tetragonal EuGa$_4$ (I4/mmm), +4.5% equibiaxial strain in (001), other strain components zero / LDA (VWN) / largest atomic spin magnetic moment: 6.764 μ_B
marcasite-type osmium diphosphide, -0.8% uniaxial deformation along [010] / r2SCAN meta-GGA (remark: doubtful) / static k value: 27.5
Sr2SnTiO6 (P4/mmm), at 12 GPa / DFT (PBEsol) / volume per atom: 11.9 A^3/atom
lonsdaleite (carbon) (P6$_3$/mmc), external pressure of 6 GPa / GFN1-xTB (tight binding) / hole conductivity effective mass (directional harmonic mean): 0.546 m_0 [experimental value: C (diamond, Fd-3m): hole mass = 1.1 m_e (single crystal, 1e+16 carriers per cm³, 300 K, type IIb, p-type, optical)]